First-principles data

Crystal & Space group & Case & Theory & Theoretical bandgap [eV] \\
\hline
Rb$_{2}$Bi$_{2}$TiS$_{6}$ (rubidium bismuth titanium sulfide) & P$\bar{3}$1m & - & r2SCAN+rVV10 & 1.1 \\
Rb2MgHgBr6 & P4/m & - & HSE06 & 1.9 \\
NaKSeF$_{6}$ & P312 & - & HSE06 & 5.8 \\
BaLu$_{2}$ZnO$_{5}$ (barium lutetium zinc oxide) & Pnma & start: r²SCAN & GW (G₀W₀@r2SCAN) & 5.2 \\
KBeAs (potassium beryllium arsenide) & P2$_{1}$3 & - & HSE06 & 1.9 \\
CsBiTe$_{2}$ (cesium bismuth telluride) & R$\bar{3}$m & - & HSEsol & 1.6 \\
K$_{4}$Rb$_{2}$SbP & R$\bar{3}$m & - & DD-RSH-CAM with spin-orbit coupling & 1.9 \\
Ba2ThHfO6 & R-3 & - & r2SCAN & 4.7 \\